Calculated properties

According to evGW0@r²SCAN, orthorhombic CdTiO₃ (space group Pnma) (-1.6% uniaxial strain along [001]) has an onset of strong absorption (10 per μm) of 4.215 eV, a reflectance at 589 nm of 17.11 %, a refractive index at 589 nm of 2.411, an extinction coefficient at 589 nm of 0.000, a refractive index at 193 nm of 1.664 and an extinction coefficient at 193 nm of 1.314. According to PET-OMat-S (machine-learned potential), TaCoNiTi (space group F4̄3m) (remark: without LO-TO splitting) has a highest zone-center phonon frequency of 225 cm⁻¹. According to DFT-PBEsol, CdCrF6 (space group R-3) (on the lattice of CdMoF6) has a largest spin moment on one atom of 1.698 μB. According to r²SCAN+D3(BJ), InNbS₃ (space group P2₁/m) (+0.5% biaxial strain in the (100) plane) has a lattice constant a of 7.710 Å, a lattice constant b of 3.369 Å, a lattice constant c of 8.147 Å, a density of 5.123 g/cm³, a mean distance to the nearest neighbour of 2.622 Å and a shortest distance from Nb to its first shell of neighbours of 2.532 Å.